Simulation summary

1. ordered GaSb0.75P0.25 (P-43m): PET-MAD-S 1.6 (machine-learned potential) ΔH_mix relative to GaP (F-43m) and GaSb (F-43m) 51.67 meV per atom
2. ordered GaSb0.125P0.875 (F-43m): HSE06 (remark: doubtful: it includes the strain energy of another functional's geometry) ΔH_mix relative to GaP (F-43m) and GaSb (F-43m) 43.42 meV per atom
3. Ga4SbP3 (P-43m): PBEsol ΔH_mix relative to GaP (F-43m) and GaSb (F-43m) 60.42 meV per atom